First-principles data

A C atom (bonded to H, O and 2 C) of intact adsorbed GaMe2(OiPr) on hydroxylated α-cristobalite SiO₂(101) (single silanols, 4.9 OH/nm²) (θ = 0.61 nm⁻²) was studied in PBEsol ΔSCF on r2SCAN+rVV10 geometries (remark: its lab check passed, but had no case like this), where its core-level C 1s binding energy (from the vacuum level of the adsorbate-free surface, calibrated to one measured line) equals 291.87 eV.
A C atom (bonded to O and Co; C-O 1.17 Å, C-Co 1.72 Å) of intact adsorbed dicobalt hexacarbonyl tert-butylacetylene on fluorinated (1̄11) facet of m-HfO₂ (θ_F = 18.3 nm⁻²) (θ = 0.76 nm⁻²) was studied in r2SCAN ΔSCF on r2SCAN+rVV10 geometries (remark: its lab check passed, but had no case like this; the surface is metastable, as it has a lower form; a bond of the surface opens; less sure, as electrons probably drifted into a level that the hole pulls down), where its core-level C 1s binding energy (from the vacuum level of the adsorbate-free surface, calibrated to one measured line) equals 293.27 eV.